Task: estimate the r²SCAN+rVV10 result for RbTlPb2S3 (space group P-1).
Answer: density 6.28 g/cm³, energy above competing phases 39 meV/atom and cohesive energy 3.38 eV/atom

Q: What does r2SCAN give for Cs8O (space group Fm-3m)?
A: The density is 2.14 g/cm³, the energy above competing phases is 48 meV/atom, the cohesive energy is 1.28 eV/atom and the states at Fermi level is 0.83 per eV per atom.